Simulation summary

When an As vacancy near the interface of Al2O3 on As-terminated GaAs(001) (3.6 Å into the GaAs from interface 1, the upper As-terminated (001) face of GaAs against Al2O3, at a site bonded to 4 Ga, Fermi level at the VBM of GaAs, against grey As) is calculated with HISS (remark: one site in one model; includes a wider rearrangement of the stack; the defect moves or rebonds away from this site; not checked against measurements), the formation energy (charge +1) is 2.64 eV.

When a vanadium-for-In substitution in w-indium nitride (charge state +2, free-carrier scattering neglected, defect concentration 1 × 10²⁰ cm⁻³) is calculated with PBEsol (partly with r²SCAN force constants) + T-matrix and Boltzmann transport (remark: the same calculation in r2SCAN missed its lab check on dopants that give free carriers; the change in the bonds probably reaches beyond the atoms calculated; from a small supercell, whose images affect the defect strongly; the host's gap nearly or wholly closes in this functional), the mean phonon-defect scattering rate from the mass change alone (0.5 THz) is 0.0065 ns⁻¹, the mean phonon-defect scattering rate from the mass change alone (1 THz) is 0.10 ns⁻¹, the mean phonon-defect scattering rate from the mass change alone (1.5 THz) is 0.50 ns⁻¹, the mean phonon-defect scattering rate from the mass change alone (2 THz) is 1.6 ns⁻¹, the mean phonon-defect scattering rate from the mass change alone (3 THz) is 15 ns⁻¹ and the mean phonon-defect scattering rate from the mass change alone (4 THz) is 38 ns⁻¹.

We ran HSE06 on r²SCAN+rVV10 geometries on 2H-MoSe2 (P63/mmc) with a substitutional Re_Mo density of 6.7×10²⁰ cm⁻³ (4.17% of the Mo sublattice) (non-SOC calculation, bulk layered phase, ordered array of charge-neutral dopants, undoped lattice constants from r2SCAN+rVV10) (remark: this method missed its lab check; the sampled k-points may miss some valleys) and found that its optical effective mass of the electrons is 0.626 m_e and its unscreened plasma energy is 1.22 eV.

When the gas-phase dissociative ionization e⁻ + SiF2(SMe) → SiF2 + SMe⁺ (rearranged) + 2 e⁻ is calculated with CCSD(T)//ωB97X-D3(BJ) (remark: not checked against measurements), the thermochemical threshold energy at 0 K is 9.47 eV.

When the reaction Si-C + HCl → Si-Cl + H-C of one molecule with one Si-C bond in hydrogenated a-SiCN containing 21 atom % H (Si46N32C26H28 supercell) (at one 1.96 Å bond picked for a low transition state and as typical, with the attacked Si bonded to 2 N and 2 C, and the leaving C to 1 H and 3 Si at angles of 106°, 114° and 120° to the bond) is calculated with r²SCAN on r²SCAN+rVV10 geometries (remark: not checked against measurements; the glass is a bond-switching model; this glass's gap and easiest reactions may be those of defects), the energy of the molecule beside the bond before it reacts (relative to the free gas and the empty glass) is -0.27 eV.

When a P-for-Mg substitution (P_Mg) in cubic ordered Mg0.125Zn0.875Se (space group F-43m) (atomically ordered alloy) is calculated with r²SCAN with HSE06 band edges (remark: such peaks were too low in GaN), the emission peak if radiative (hole capture at charge 0) is 0.83 eV.

We ran optB88-vdW//rev-vdW-DF2 on cyclo-CH2CH2CH2CH2CH2 adsorbed on Ir(100) (remark: the same calculation in rev-vdW-DF2 missed its lab check on binding energies) and found that its harmonic free energy of adsorption at 10 Pa (200 °C) is 0.38 eV, its harmonic free energy of adsorption at 10 Pa (300 °C) is 0.62 eV and its harmonic free energy of adsorption at 10 Pa (400 °C) is 0.87 eV.

When an isolated Mn adatom on the bare TiC(100) surface (without surface reaction) is calculated with r²SCAN+rVV10 (remark: this method missed its lab check), the binding energy against the free atom (positive if bound) is 1.98 eV.

When the etch step (*N)2(*NH)SiF + HF(g) + NH3(g) → (*N)2SiF2···*NH2 + NH3(g) (HF adding across the Si-N back bond (to *NH), with NH3 as the proton's relay) on amorphous Si3N4 with 4.3 F and 4.3 NH per nm² (at the Si that starts bonded to F at 1.59, N at 1.69, N at 1.80 and N at 1.84 Å, 1.16 nm² cell) is calculated with r²SCAN+rVV10 (remark: this method missed its lab check on barriers; its edge-sharing tetrahedra may be unusually reactive; one patch of a glass that a learned potential made; one site of one small amorphous model; other bonds change too; the surface is metastable, as it has a lower form), the activation barrier (from the adsorbed state) is 0.50 eV, the transition-state energy (relative to the separated reactants) is -0.97 eV, the reverse barrier (from the adsorbed products) is 2.67 eV and the overall barrier (largest rise from any state to a later one, desorption included) is 0.72 eV.

We ran PBEsol on HSE06 geometries on the Zr-vacancy pair (Zr_Al–V_Al) in wurtzite aluminum nitride (charge 0, spin 1, about Cs symmetry, nucleus: Al with 4 N at 1.87 to 1.89 Å, 1.89 Å from the atom with the most spin, mean of 2 alike) (remark: the isotropic part lacks core polarization) and found that its isotropic ²⁷Al hyperfine coupling a is -10.9 MHz and its axial ²⁷Al hyperfine coupling b (A∥ = a + 2b) is 0.54 MHz.

We ran transition-state theory with Eckart tunneling on CCSD(T)//ωB97X-D3(BJ) on the gas-phase protolysis MoO2Br2 + PH3 → MoO2(PH2)Br + HBr (remark: the same calculation in ωB97M-V missed its lab check on rates; its basis overbinds saddles with such heavy atoms, so the barrier is probably too low) and found that its log10 of the rate constant in cm³ molecule⁻¹ s⁻¹ (100 °C, high-pressure limit) is -30.1, its log10 of the rate constant in cm³ molecule⁻¹ s⁻¹ (200 °C, high-pressure limit) is -26.5, its log10 of the rate constant in cm³ molecule⁻¹ s⁻¹ (300 °C, high-pressure limit) is -24.2 and its log10 of the rate constant in cm³ molecule⁻¹ s⁻¹ (400 °C, high-pressure limit) is -22.4.

We ran r²SCAN+rVV10 on rev-vdW-DF2 geometries on an ordered monolayer of the aminosilane C14H16F17NSi (O-H* + R-SiMe2(NMe2) → O-SiMe2R* + HNMe2, R = 1H,1H,2H,2H-perfluorodecyl) on hydroxylated rutile SnO2(110), with 4.7 terminal OH and 4.7 bridging OH per nm² (molecules packed at 3.11 per nm², 2 to a cell) (remark: not checked against measurements; sensitive to the slab's thickness) and found that its reaction energy per molecule (from the uncoated surface and the gas, negative if favourable) is -1.08 eV.